First-principles data

An O atom (bonded to 4 Zn; 3.43 Å from the defect) at interstitial H (charge -1; as H on metal; nearest metals Zn at 1.6 Å, Zn at 1.7 Å, Zn at 2.4 Å, Zn at 2.6 Å and Zn at 3.1 Å) in amorphous In-Zn oxide (In:Zn = 1:5) was studied in LAK on r²SCAN geometries (remark: such values missed their lab check; a learned potential made the glass; usually not the lowest form at this charge), where its quadrupole coupling C_Q of ¹⁷O equals -2.25 MHz.
An O atom (bonded to 1 In and 3 Zn; 3.35 Å from the defect) at interstitial H (charge -1; as a hydroxyl; nearest metals Zn at 2.2 Å, Zn at 2.7 Å, In at 2.7 Å, Zn at 2.7 Å and Zn at 2.8 Å) in amorphous In-Ga-Zn oxide (In:Ga:Zn = 1:1:4) was studied in HSE06 on r²SCAN geometries (remark: such values missed their lab check; a learned potential made the glass; it may ionize in a larger cell; metals trap two of the electrons, and in HSE06 such forms are almost never as stable as charge +1), where its quadrupole coupling C_Q of ¹⁷O equals -1.95 MHz.